Calculated properties

HSE predicts that the (11-20) surface of BaMoF6 [R-3m] (3.7 Å film) has a max. atomic spin moment ms of 1.274 Bohr magnetons.
r2SCAN+D3(BJ) gives Sr2CuP2O8 [C2/m] (remark: not the ground state) a max. atomic spin moment ms of 0.700 Bohr magnetons.
GGA-PBEsol predicts that the neutral chlorine vacancy (2-fold site) in KAgCl3 [C2/c] (30-atom host supercell) has a max. atomic spin moment ms of 0.219 Bohr magnetons.
r²SCAN predicts that CrF5 [Pbcm] has a max. atomic spin moment ms of 0.882 Bohr magnetons.